According to r2SCAN, an NbOI2-type monolayer of NbOBr2 (at +4% strain along the halogen-bridged axis with the other axis held, relaxed from a polar start) (remark: not checked against measurements) has a 2D stress along the metal-oxygen chain axis (positive if tensile) of 0.23 N/m and a 2D stress along the halogen-bridged axis (positive if tensile) of 2.62 N/m. According to PBEsol, monolayer NbOCl₂ (NbOI₂ type) (at +2% strain along the halogen-bridged axis with the other axis held, relaxed from a polar start) (remark: not checked against measurements) has a 2D stress along the metal-oxygen chain axis (positive if tensile) of 0.12 N/m and a 2D stress along the halogen-bridged axis (positive if tensile) of 1.30 N/m.